Simulation summary

compound; space group; system; functional; computed smallest direct gap [eV]
Ti2ZrNi4Sb4; I-42m; +3% shear strain between [100] and [001]; DFT (LDA); 1.036
Ca4S3Se; Pm-3m; -; HISS+SOC; 3.693